{"formula": "V8Zn2C3N3", "sg": "P-3m1", "xc": "DFT-r2SCAN", "3d-projected electron count per V site in the occupied bands": 3.7, "vanadium 3d band centre (filled states only, Fermi level at zero) [eV]": -2.94, "3d-projected electron count per Zn site in the occupied bands": 10, "zinc 3d band centre (filled states only, Fermi level at zero) [eV]": -7.04, "2p-projected electron count per C site in the occupied bands": 3.3, "carbon 2p band centre (filled states only, Fermi level at zero) [eV]": -4.49}